antifluorite Li2Te (Fm-3m) by PET-MAD-S 1.6 (machine-learned potential) (remark: without LO-TO splitting) → maximum zone-center phonon frequency (no LO-TO splitting) 291 cm-1
Al3AsSb2 (P3m1), -1.5% biaxial strain in the (11-20) plane by PET-MAD-S 1.6+D3(BJ) (machine-learned potential) → atomic volume 26.3 Å^3/atom
GdLaBr$_{6}$, isolated sheet by DFT (PBE) → mean nearest-neighbor separation 2.863 angstrom, thickness between the outermost atoms 3.294 angstrom, length of lattice vector a 7.585 angstrom, La-site bond length averaged over the 6 nearest neighbours 2.961 angstrom
tetragonal GeZrO$_{4}$ (#115) by PBE+U → average electron effective mass 0.26 m_0
orthorhombic ordered Sn$_{0.4}$Si$_{0.1}$Ge$_{0.5}$ (#44), ε$_{biax}$ = +3% in the (001) plane by DFT (r2SCAN) → near-Fermi-level density of states (DOS, window half-width ≈ 0.2 eV) 0.059 states/eV per atom, total energy per atom referenced to zero strain 14.47 meV per atom, average in-plane stress (σ$_{xx}$ + σ$_{yy}$)/2 (tensile > 0) 2.722 GPa
tetragonal InGa$_{2}$P$_{3}$ (#119), ε$_{biax}$ = +1.5% in the (110) plane by HSE06@PBE → theoretical minimum direct energy gap 1.861 eV
triclinic Na$_{2}$CaZrO$_{4}$ (#2) by MACE-MPA-0+D3(BJ) (machine-learned potential) → formation energy -2.86 eV atom⁻¹
rhombohedral ScLa$_{2}$AlO$_{6}$ (#146) by DFT (PBE) → theoretical bandgap energy 3.98 eV
orthorhombic vanadium arsenide (VAs) (#62), in the FeAs lattice by DFT-LDA → near-Fermi-level density of states (DOS, window half-width ≈ 0.2 eV) 0.444 states/eV per atom
tetragonal scandium tantalate (ScTaO$_{4}$) (#119) by MACE-MPA-0 (machine-learned potential) → K$_{0}$ 165 GPa
trigonal Ga$_{2}$AlP$_{2}$As (#156), under uniaxial strain of -1% in the [1$\bar{1}$00] direction by DFT (PBEsol) → atomic volume 20.9 Å^3/atom
triclinic ordered Sn$_{0.5}$Si$_{0.5}$C$_{4}$ (#1), ordered P1 structure with 80% unlike-atom pairs by DFT (PBEsol) (remark: doubtful) → hole conductivity effective mass (directional harmonic mean) 0.688 m_0